Compound & Symmetry & Theory & Result \\
\hline
Sc$_{6}$Ru$_{5}$Al & Immm, no. 71 & DFT-r2SCAN & plasma energy ħω_p 3.96 eV; RMS Fermi velocity 5.21 ×10⁵ m/s; figure of merit ρ$_{0λ}$ 17.3 ×10⁻¹⁶ Ω m²; lowest plasma frequency ω$_{p}$ 3.56 eV; largest principal value of ω$_{p}$ 4.54 eV; ρλ along the most favorable axis 13.9 ×10⁻¹⁶ Ω m² \\
Ba2NiCoN2 & Pmmm & DFT-r2SCAN & net magnetic moment μ 0.00 μ_B/atom \\
VWRhIr & I-4m2, no. 119 & DFT-r2SCAN & electric field gradient V$_{zz}$ at Rh 2.55 ×10²¹ V/m²; asymmetry parameter η of the Rh EFG tensor 0.00 \\
Sr$_{3}$MgGe$_{2}$O$_{8}$ & P-3m1, no. 164 & DFT-r2SCAN & volume per atom 13.5 Å3/atom \\